Computed values

Task: estimate the DFT-PBEsol result for Cs2Mg2PBi (space group #99).
Answer: frequency of the lowest Γ-point optical mode (negative values denote imaginary frequencies) 49.17 cm^-1

Task: estimate the PBEsol+DMFT result for CoPt2Al4 (space group #166) (biaxially strained by +2.4% in the (0001) plane).
Answer: largest lasting magnetic moment of any d shell in the paramagnetic regime 0.119 Bohr magnetons, maximum instantaneous local moment of a d shell 1.371 Bohr magnetons and QP mass enhancement 1.159

Q: What does DFT (r2SCAN) give for Sc2GeSe (space group #166) (under +1.12% shear between [0001] and [1-100])?
A: The average DOS within approximately ±0.2 eV of the Fermi level is 0.160 states/eV per atom, the average vF is 5.566 10⁵ m/s, the energy difference ΔE with respect to the unstrained lattice is 0.511 meV atom⁻¹ and the shear stress component is 0.709 GPa.

Q: What does SevenNet-l3i5 (machine-learned potential) give for MgZnPbSnSe4 (space group #10)?
A: The volume per atom is 24.4 Å3/atom.

Q: What does DFT-PBEsol give for In2Al3As4Sb (space group #8)?
A: The calculated direct band gap is 0.656 eV.

Q: What does hybrid DFT (HSE06) give for FeMnPt3Ni4 (space group #44)?
A: The calculated energy gap is 0.00 eV.

Task: estimate the DFT-PBEsol result for Ra2HgSeO6 (space group #225).
Answer: volume per atom 14.5 Å3/atom

Task: estimate the mBEEF result for Nb2CSi (space group #194).
Answer: ΔEf -0.55 eV per atom

Task: estimate the DFT (r2SCAN) result for Mg3HgS2SeTe (space group #8).
Answer: volume per atom 26.9 Å3/atom

Q: What does DFT-PBEsol give for KSr4 (space group R-3m)?
A: The bulk modulus B0 is 10 GPa.

Task: estimate the hybrid DFT (HSE06) result for WIn2PO8 (space group #65).
Answer: average DOS within approximately ±0.4 eV of the Fermi level 0.196 states/eV per atom

Task: estimate the PET-OMAD-S (machine-learned potential) result for NbTa3 (space group #71) (at p = 8 GPa).
Answer: frequency of the lowest Γ-point optical mode (negative values denote imaginary frequencies) 88.63 cm^-1

Task: estimate the vdW-DF2 result for BaSrPdGa (space group #160).
Answer: average DOS within approximately ±0.2 eV of the Fermi level 1.049 states/eV per atom and average vF 3.041 10⁵ m/s

Task: estimate the DFT (r2SCAN) result for GdAuZn2Ga (space group I-4m2) (remark: without LO-TO splitting).
Answer: highest optical phonon frequency at Γ 248 cm^-1

Task: estimate the DFT (r2SCAN) result for Zr2Al (space group #140).
Answer: volume per atom 21.0 Å3/atom

Q: What does DFT (r2SCAN) give for Ru2Ni (space group I4/mmm) (on the lattice of Ru2Pt)?
A: The average DOS within approximately ±0.2 eV of the Fermi level is 1.253 states/eV per atom, the average vF is 3.740 10⁵ m/s, the Drude plasma energy ħω_p averaged over directions is 6.510 eV, the ab-plane unscreened plasma frequency is 7.043 eV, the intraband plasma energy for polarisation parallel to the c axis is 5.285 eV and the ρ0λ averaged over transport directions is 5.579 10⁻¹⁶ Ω m².